Compound  Space group  System  Functional  Result
CrTa₄  #166  -  DFT-r2SCAN  lowest optical phonon frequency at Γ (imaginary shown as negative) 124.2 cm⁻¹
AuCa₂Ga₃  #8  -1.6% uniaxial strain parallel to [001]  DFT-PBEsol  lowest optical phonon frequency at Γ (imaginary shown as negative) 75.65 cm⁻¹
In₂SSe₅Y₂  #8  -4.5% uniaxial strain parallel to [001]  PET-OMat-S+D3(BJ) (machine-learned potential)  lowest optical phonon frequency at Γ (imaginary shown as negative) 24.92 cm⁻¹
La₃OZr  #221  -  DFT-PBEsol  lowest optical phonon frequency at Γ (imaginary shown as negative) 83.28 cm⁻¹; e-ph coupling constant 0.649; electronic MFP λ_e (T = 300 K) 3.156 nm